{"compound": "wolframite-type MgWO4", "space_group": "P2/c", "system": "-3% biaxial strain in the (010) plane", "method": "mBJ", "remark": "doubtful", "hole mass (harmonic mean over directions) [m_e]": 1.769}
{"compound": "Ge5Si9", "space_group": "C2", "system": "+1.6% biaxial strain in the (001) plane", "method": "r²SCAN", "hole mass (harmonic mean over directions) [m_e]": 0.178, "energy relative to the unstrained cell [meV/atom]": 6.256, "mean in-plane stress, positive in tension [GPa]": 2.926}
{"compound": "InGa5N6", "space_group": "Cm", "system": "on the lattice of InAl5N6", "method": "r²SCAN", "hole mass (harmonic mean over directions) [m_e]": 0.556}
{"compound": "CuAlAsBr", "space_group": "I212121", "method": "GGA-PBE", "hole mass (harmonic mean over directions) [m_e]": 0.732, "shear modulus (Hill average) [GPa]": 13.47, "Young's modulus (Hill average) [GPa]": 34.57, "Poisson's ratio (Hill average)": 0.283, "longitudinal speed of sound in a polycrystal [km/s]": 3.359}